Simulation summary

We ran GGA-PBEsol on Al2Cu3Zn in Imma ((001) plane strained biaxially by -1.2%) and found that its cell volume per atom is 12.5 Å³/atom.

When S5Se3Sn2V2 in Pm is calculated with DFT-LDA, the density of states within about 0.4 eV of the Fermi energy is 0.563 states/eV per atom, the near-E_F spin polarization is 32.81 % and the maximum spin magnetic moment on a single atom is 0.788 μ_B.